Computed values

Crystal & Symmetry & Case & Functional & Remark & Density of states within about 0.4 eV of the Fermi level [states/eV per atom] \\
\hline
Y4CTe2 & P-1 & silicon on the carbon site, substituted fraction x = 1/5 & DFT-HSE06 & - & 0.451 \\
AgZn2 & P63/mmc & - & DFT (LDA) & doubtful & 0.210 \\